formula; space group; measured; functional; result
NiCoGeSi; P2_1/m, no. 11; -; PBE; "shortest center-to-vertex distance in the Si coordination polyhedron 2.258 Å; d_max from Si to its first coordination shell 2.386 Å"
gold; -; bulk modulus 167 GPa (fcc, 298 K); r²SCAN+D3(BJ); incompressibility 167 GPa